{"compound": "amorphous SiO2 with 4.1 OH/nm²", "system": "band of the O-H stretch of hydrogen-bonded OH bonded to Si (the 3rd highest in wavenumber of 3 such; one mode per cell) at the reacting site after the step O-H* + SiMe3(NMe2) → O-SiMe2(NMe2)* + CH4, 1.5 nm² per periodic cell", "method": "DFT (PBEsol)", "remark": "not checked against measurements; one small patch, and a learned potential made the glass; the product may have lower forms", "infrared intensity per cell for polarization perpendicular to the surface [km/mol]": 330}
{"compound": "the gas-phase dissociative electron attachment e⁻ + GeMe3(acac) → GeMe2(acac) + CH3⁻", "system": "acac: acetylacetonato", "method": "PBE0-D3(BJ)//ωB97X-D3(BJ)", "remark": "not checked against measurements", "thermochemical threshold at 0 K [eV]": 2.39}
{"compound": "the reaction CH2NH2* → CH2* + NH2* on N-terminated ε-TaN(10-11)", "method": "optB88-vdW//rev-vdW-DF2", "remark": "not checked against measurements", "reaction energy with each species adsorbed separately [eV]": -1.39}
{"compound": "otherwise H-terminated Si(001)-(2×1) with nonrebonded SB steps", "system": "reaction AsH2C(CH3)3(g) → AsHC(CH3)3* + H* (dissociative adsorption) at two neighbouring atoms of a step's edge (bare Si and bare Si), in-plane supercell area 4.73 nm²", "method": "HSE06-D3(BJ)//r2SCAN+rVV10", "remark": "not checked against measurements", "adsorption energy before reaction, E(adsorbed) − E(separated) [eV]": -1.42, "reaction energy from separated reactants to product [eV]": -2.74}
{"compound": "isolated system of one neutral vanadium atom and one neutral zirconium atom", "system": "energetically most favorable electronic state identified", "method": "scalar-relativistic r2SCAN", "E_HOMO at R = 0.25 Å [eV]": -4.60, "E_HOMO at R = 0.3 Å [eV]": -5.36, "E_HOMO at R = 0.35 Å [eV]": -5.32, "E_HOMO at R = 0.4 Å [eV]": -5.17, "E_HOMO at R = 0.45 Å [eV]": -4.28, "E_HOMO at R = 0.5 Å [eV]": -4.00}
{"compound": "amorphous InGaZnO4 (cooled at 270 K/ps)", "system": "O atom (bonded to 2 In, 1 Ga and 1 Zn; 2.46 Å from the defect) at an O vacancy (charge +2; the missing O was bonded to 2 In and 2 Zn; nearest metals In at 2.4 Å, Zn at 2.4 Å, In at 2.4 Å, Zn at 2.5 Å and Zn at 3.2 Å)", "method": "r2SCAN meta-GGA", "remark": "not checked against measurements; a learned potential made the glass; without the cell's charged background, about 0.2 eV higher per unit of positive charge; with the core hole its sign may differ", "initial-state contribution to the O 1s binding energy shift from the average over O atoms in the defect-free film [eV]": 0.60, "initial-state O 1s core-level shift (CLS) from the same atom's binding energy in the pristine structure [eV]": 0.61}
{"compound": "free-standing HfO2 slab (parent phase: non-polar orthorhombic Pbcn, orientation: (011), cation layers: 3)", "system": "clean slab, indexed to a 4.9 × 5.7 × 5.2 Å bulk cell", "method": "r2SCAN on r2SCAN+rVV10 geometries", "remark": "not checked against measurements", "energy of the parent bulk crystal relative to the bulk monoclinic (P21/c) phase [meV per cation]": 92.7}
{"compound": "gas-phase reaction Pt(CO)3(PH3) → Pt(CO)3 + PH3", "method": "a collision-limit estimate on ωB97M-V//PBE0-D3(BJ)", "remark": "not checked against measurements", "upper-bound log10 k(p→∞) at 200 °C, with k in s⁻¹": 11.2, "upper-bound log10 k(p→∞) at 300 °C, with k in s⁻¹": 12.3, "upper-bound log10 k(p→∞) at 400 °C, with k in s⁻¹": 13.1}
{"compound": "amorphous In-Ga-Zn oxide (In:Ga:Zn = 4:2:3)", "system": "O atom (neighbours Zn at 1.95 Å (which has 5 O), In at 2.04 Å (5 O), In at 2.12 Å (6 O); 2.78 Å from the defect) at an O vacancy (charge 0; the missing O was bonded to 4 In; nearest metals In at 2.2 Å, In at 2.2 Å, In at 2.4 Å, In at 2.4 Å and In at 3.1 Å)", "method": "LAK ΔSCF on r2SCAN geometries", "remark": "not checked against measurements; a learned potential made the glass", "O 1s core-level binding energy shift relative to the O average in the defect-free film [eV]": -0.90}
{"compound": "gaseous AsH2Br", "system": "name: bromoarsine", "method": "ωB97M-V without VV10//ωB97X-D3(BJ)", "μ [D]": 1.89}
{"compound": "5-layer-thick MoS2 film stacked AbA-CaC-AcA-CbC-BcB", "system": "registry given bottom first, anions in caps", "method": "rev-vdW-DF2 with spin-orbit coupling", "remark": "not checked against measurements", "V_2 − V_1 (mean electrostatic potential at each layer's atoms, layers numbered from the bottom) [mV]": 69.8, "V_3 − V_2 (mean electrostatic potential at each layer's atoms, layers numbered from the bottom) [mV]": 0.1, "V_4 − V_3 (mean electrostatic potential at each layer's atoms, layers numbered from the bottom) [mV]": -61.9, "V_5 − V_4 (mean electrostatic potential at each layer's atoms, layers numbered from the bottom) [mV]": -10.2}
{"compound": "the aqueous cleavage of the Si-N bond of Si(CH3)(OH)2-NHSiH3 (a cluster model of SiCN) by F⁻", "system": "3 further explicit waters, etchant at 1 mol/L, associative path", "method": "LC-ωPBE-D3(BJ)/SMD//B3LYP-D4", "remark": "this method missed its lab check; ωB97M-V's Si-N barriers are far below those from measured etch rates", "Gibbs energy of activation at 25 °C taken as the largest increase from the reactants or any preceding minimum [kJ/mol]": 80.9, "log₁₀(k_TST/s⁻¹) per bond (25 °C, [etchant] = 1 M)": -1.4}
{"compound": "the reaction Al(MeCp)Cl* → Al(MeCp)* + Cl* on Al/Sc-terminated Al3Sc(111)", "method": "optB88-vdW//rev-vdW-DF2", "remark": "this method puts whole depositions too far uphill", "reaction energy with each species adsorbed separately [eV]": -0.08}
{"compound": "clean TiN(100)", "system": "full inhibitor layer of hexamethyldisilazane (bound by SiMe3(NHSiMe3) → Si2C6H18N* + ½ H2), grafting density 1.7 molecules/nm², 1.78 nm² simulation cell", "method": "rev-vdW-DF2//r2SCAN+rVV10", "remark": "r2SCAN+rVV10 missed its lab check on layers' densities and losses; its electronic state is in doubt", "total reaction energy of the layer divided by its number of molecules [eV]": -0.81, "ΔEr of re-attaching the weakest-held molecule [eV]": -0.98}
{"compound": "isolated system of one neutral copper atom and one neutral strontium atom", "system": "most stable electronic state found within the spin-unrestricted approach", "method": "scalar-relativistic r2SCAN", "⟨S^2⟩ at 1.2 Å separation": 0.77, "⟨S^2⟩ at 1.3 Å separation": 0.78, "⟨S^2⟩ at 1.4 Å separation": 0.78, "⟨S^2⟩ at 1.5 Å separation": 0.78, "⟨S^2⟩ at 1.6 Å separation": 0.78, "⟨S^2⟩ at 1.8 Å separation": 0.76}
{"compound": "hexagonal BN", "system": "B vacancy defect paired with H in an interstitial position, at the measured lattice, charge -1, C2v symmetry, atom: the defect's H, with 1 N as neighbours", "method": "r2SCAN meta-GGA", "largest eigenvalue of the on-site force-constant matrix (all other atoms held fixed) [eV/Å²]": 36.7, "on-site force constant along the intermediate principal axis (all other atoms fixed) [eV/Å²]": 5.35, "on-site force constant along the softest direction (all other atoms fixed) [eV/Å²]": 2.87, "ΔZPE (H − D, harmonic approximation) [meV]": 92}
{"compound": "wurtzite Al0.75Sc0.25N with 4.17% of the anions replaced by As", "system": "stress-free, Al36Sc12N46As2 SQS supercell, one configuration", "method": "HSE06 hybrid DFT", "remark": "not checked against measurements", "a lattice parameter [angstrom]": 3.257, "c-axis lattice constant [angstrom]": 5.041}
{"compound": "Si(001)–SiO2 interface model 2", "system": "Si atom (bonded to 1 O at 1.62 Å, 1 H at 1.69 Å and 2 Si at 2.34 to 2.38 Å; bonded to the added H; 1.0 Å into the Si from the interface) at interstitial H (charge +1; 1.9 Å into the Si from the interface) in a stack", "method": "HSE06 hybrid DFT", "remark": "one small model of the interface", "IAO-derived net atomic charge q(Si) in the ground state [e]": 0.82}
{"compound": "La-doped wurtzite GaN with La on 8.33% of cation sites", "system": "biaxially strained (-1%) (0001) film, single Ga44La4N48 SQS, coherent polarization reversal through the layered hexagonal phase", "method": "r2SCAN+rVV10", "remark": "not checked against measurements", "ferroelectric switching barrier [meV per formula unit]": 536.1, "energy of the polarization-reversed state with respect to the starting state, for a fixed dopant arrangement [meV per formula unit]": 1.0, "half the switched polarization along c [μC cm⁻²]": 130.7}
{"compound": "the aqueous conversion of [GaF(OH)(H2O)4]⁺ (octahedral, singlet) to [GaF(OH)(H2O)3]⁺ (trigonal bipyramidal, singlet)", "system": "balanced by liquid water", "method": "ωB97M-V/SMD//B3LYP-D4 with no outer waters", "remark": "not checked against measurements", "standard ΔG at 25 °C [kJ/mol]": 12.0}
{"compound": "gas-phase dissociative ionization e⁻ + SiH3(NMe2) → SiH2(NMe2)⁺ + H + 2 e⁻", "method": "ωB97M-V//ωB97X-D3(BJ)", "remark": "not checked against measurements", "thermochemical threshold at 0 K [eV]": 9.98}
{"compound": "cleavage of bromine from surface-bound SiBr2N(CH3)2, with SiBrN(CH3)2 and Br both staying adsorbed, on C54-TiSi2(111) terminated by silicon", "method": "harmonic transition-state theory on rev-vdW-DF2", "remark": "this method missed its lab check on barriers", "decadic logarithm of the forward rate coefficient in s⁻¹ at 200 °C": 8.1, "decadic logarithm of the forward rate coefficient in s⁻¹ at 300 °C": 8.9, "decadic logarithm of the forward rate coefficient in s⁻¹ at 400 °C": 9.5, "log10(k_rev/s⁻¹) at 300 °C, per site at unit coverages": 9.7}
{"compound": "elementary step Ti(CH3NCH2)* → Ti* + CH3NCH2* on the Si/Ti-terminated Ti5Si3(0001) slab", "method": "harmonic transition-state theory on RPBE//rev-vdW-DF2", "remark": "its magnetic state may differ from rev-vdW-DF2's; the program warned about an electronic state", "log10(k_rev/s⁻¹) at 300 °C, per site at unit coverages": 10.8}
{"compound": "4H-SiC", "space_group": "P63mc", "system": "B on Si's site next to a vacancy of C, 4H polytype, charge -1, C1 symmetry, local vibrational mode: the 2nd highest of 2, mostly of atoms other than the defect's B, in a phonon gap", "method": "PBEsol at r2SCAN's lattice", "remark": "its lab check passed, but had no case like this", "harmonic wavenumber [cm^-1]": 692}